| compound | space group | case | measured | theory | remark | heat of formation [eV atom⁻¹] |
|---|---|---|---|---|---|---|
| PbHfH6 | R-3m | - | - | DFT-PBE | - | 0.1 |
| Al3Ga3N3As2P | P31m | - | - | PET-OMat-S (machine-learned potential) | - | -0.3 |
| InTi2S4I | P4/mmm | - | - | DFT-r2SCAN | doubtful: it includes the strain energy of another functional's geometry | -0.9 |
| Al2NbCs3B3 | P-62m | - | - | PET-OMat-S (machine-learned potential) | - | 0.7 |
| Ni4SrBa3F16 | Cm | - | - | PBE+U | - | -3.3 |
| Ta2HfSrO8 | Cm | - | - | DFT-PBEsol | - | -3.1 |
| BiHg2Cl | R3m | - | - | PW91 | doubtful: it includes the strain energy of another functional's geometry | -0.1 |
| MoSiC2 | R3m | - | - | RPBE | - | 0.2 |
| Ba2OI2 | Cmmm | - | - | MACE-MPA-0+D3(BJ) (machine-learned potential) | - | -2.3 |
| Cu2SeP | R-3m | - | - | DFT-PBE | - | 0.1 |
| V4B6O15 | R3 | - | - | PBE+U | - | -2.7 |
| AuLi2Ge | F-43m | - | - | PET-MAD-S 1.6 (machine-learned potential) | - | -0.5 |
| MnZn2Sr2F12 | P-1 | - | - | PBE+U | - | -3.1 |
| cubic perovskite lanthanum gallium oxide | - | - | - | DFT (LDA) | doubtful: it includes the strain energy of another functional's geometry | -3.0 |
| SnSi7C8 | P3m1 | - | - | DFT-PBE | doubtful: it includes the strain energy of another functional's geometry | -0.1 |
| Cd2PbSSe2 | Imm2 | - | - | PET-OMat-S (machine-learned potential) | - | -0.5 |
| EuIn2As2 | P63/mmc | - | - | PBE+U | - | -0.6 |
| Sn2InAu | P4mm | - | - | PET-OMAD-S (machine-learned potential) | - | -0.1 |
| Pb2ZrHfO6 | I4mm | - | - | LAK | - | -2.9 |
| Sn2LaKSe6 | P4/mmm | - | - | PW91 | - | -0.8 |
| MoReO6 | P2_1/m | - | - | DFT-PBE | doubtful: it includes the strain energy of another functional's geometry | -1.7 |
| Pd3Pt3Sb2 | I-4m2 | - | - | revTPSS | doubtful: it includes the strain energy of another functional's geometry | -0.4 |
| SbB5N6 | Amm2 | - | - | PBE+D2 | doubtful: it includes the strain energy of another functional's geometry | -0.3 |
| Mg3SSeTe | P3m1 | - | - | revPBE | doubtful: it includes the strain energy of another functional's geometry | -1.1 |
| TiSiC2 | P3m1 | P3m1 atomic arrangement with 38% mixed pairs | - | DFT-PBE | - | -0.1 |
| NbMoAl6 | P-6m2 | - | - | DFT-PBE | - | -0.2 |
| ZrHf2Se3Te3 | P3m1 | - | - | r²SCAN+rVV10 | doubtful: it includes the strain energy of another functional's geometry | -1.3 |
| theta-dinickel silicide | - | - | Ni2Si (anti-PbCl2 type, low-temperature form, Pnma): formation enthalpy -132 kJ/mol (298 K) | DFT-PBEsol | doubtful: it includes the strain energy of another functional's geometry | -0.6 |
| In2TeSe | R3m | - | - | PET-OMat-S+D3(BJ) (machine-learned potential) | - | -0.4 |
| Zr3HfO8 | P-4m2 | - | - | SevenNet-0 (machine-learned potential) | - | -3.4 |
| MoCuCsS4 | F-43m | - | - | PET-OMat-S (machine-learned potential) | - | -0.6 |
| AlIn3O6 | Cm | - | - | revPBE | doubtful: it includes the strain energy of another functional's geometry | -1.6 |